First-principles data

formula & case & theory & remark & oxygen K-edge photoabsorption cross section at peak 1 of 4 [Mb] & oxygen K-edge photoabsorption cross section at peak 2 of 4 [Mb] & O K-edge XAS peak height (absolute cross section, 3rd of 4 peaks) [Mb] & cross section at the 4th of 4 maxima in the O K-edge XANES [Mb] \\
\hline
non-crystalline InGaZnO4 & O atom (neighbours Ga at 2.05 Å (which has 6 O), In at 2.11 Å (6 O), In at 2.15 Å (3 O), In at 2.25 Å (5 O); 2.14 Å from the defect) at an O vacancy (charge 0; the missing O was bonded to 3 In and 1 Ga; nearest metals In at 1.7 Å, In at 2.2 Å, Ga at 2.2 Å, In at 2.3 Å and Ga at 3.5 Å), 1 eV broadening applied, energy calibrant: measured ZnO peak & r²SCAN with a full core hole & not checked against measurements; a learned potential made the glass; it may ionize in a larger cell & 1.02 & 0.54 & 0.63 & 0.59 \\